Relaxed structures from a DFT study of the aqueous oxidation of the Si-Si bond of Si(SiH3)(OH)2-SiH3 (a cluster model of silicon) by HO2⁻; no further explicit waters, multistep oxidation

They can include metastable forms and fragments. Learned potentials proposed many of the starting structures.

The reactants' complex (9 H, 4 O and 3 Si atoms, charge -1, singlet), relaxed in B3LYP-D4 in a continuum of water:
16
pbc="F F F"
O 0.888 0.273 -1.368
Si 0.263 -0.366 -0.04
O -1.311 -0.919 -0.285
Si 1.416 -2.272 0.751
Si 0.147 1.268 1.675
O -0.816 1.354 -2.891
O -2.026 1.176 -2.123
H -0.092 0.915 -2.275
H -1.813 -0.304 -0.858
H 0.777 -2.86 1.964
H 2.817 -1.926 1.128
H 1.493 -3.354 -0.274
H -0.685 2.433 1.247
H -0.45 0.759 2.946
H 1.492 1.811 2.029
H -2.101 2.012 -1.628

The products' complex (9 H, 4 O and 3 Si atoms, charge -1, singlet), relaxed in B3LYP-D4 in a continuum of water:
16
pbc="F F F"
O -1.311 1.13 -2.133
Si -0.374 0.703 -0.81
O 1.138 1.158 -0.896
Si -1.439 1.489 1.135
Si 0.078 -2.346 -0.279
O -0.593 -0.948 -0.813
O 2.751 0.174 0.944
H -1.258 2.057 -2.406
H 2.14 0.543 0.231
H -0.739 1.022 2.367
H -1.458 2.98 1.194
H -2.857 1.039 1.252
H 0.074 -2.395 1.205
H -0.726 -3.476 -0.804
H 1.477 -2.483 -0.756
H 3.097 -0.649 0.57

An intermediate (9 H, 4 O and 3 Si atoms, charge -1, singlet), relaxed in B3LYP-D4 in a continuum of water:
16
pbc="F F F"
O -0.473 2.011 -0.348
Si 0.046 0.48 0.191
O 1.449 1.173 1.004
Si 1.274 -0.724 -1.431
Si -0.512 -0.58 2.254
O -1.573 -0.295 -0.294
O -2.092 0.124 -1.609
H -1.235 1.932 -0.943
H 1.893 1.868 0.494
H 1.932 -1.92 -0.822
H 0.462 -1.259 -2.571
H 2.378 0.071 -2.051
H 0.699 -1.038 2.997
H -1.189 0.401 3.159
H -1.419 -1.762 2.192
H -1.639 -0.482 -2.224

An intermediate (9 H, 4 O and 3 Si atoms, charge -1, singlet), relaxed in B3LYP-D4 in a continuum of water:
16
pbc="F F F"
O -1.312 -0.8 -1.752
Si -0.593 0.093 -0.523
O 0.004 1.517 -1.172
Si -2.445 0.664 0.818
Si 1.114 -1.091 0.589
O 2.136 0.538 0.874
O 2.594 1.141 -0.379
H -0.724 -1.327 -2.316
H 0.982 1.569 -1.06
H -2.033 1.58 1.918
H -3.518 1.348 0.041
H -3.048 -0.545 1.447
H 2.246 -1.573 -0.28
H 0.344 -2.446 0.527
H 1.186 -1.081 2.092
H 3.067 0.411 -0.823
